DFT results

Crystal & Case & Theory & Remark & Result \\
\hline
the reaction Mo(CH3)F4* + H* → MoF4* + CH4* on Mo(110) & - & RPBE//rev-vdW-DF2 & this method puts whole depositions too far uphill & ΔE of reaction with adsorbates at infinite separation -0.36 eV \\
heavily doped InAs (F-43m) with 3.12% substitution of In by Mg ([Mg] = 5.6×10²⁰ cm⁻³) & neutral dopant repeated periodically, cell clamped at the dopant-free r2SCAN+rVV10 lattice, SO coupling ignored & LAK on r²SCAN geometries & not checked against measurements & Fermi level position below the valence band maximum 0.169 eV; depth of the Fermi level below the CBM 0.820 eV \\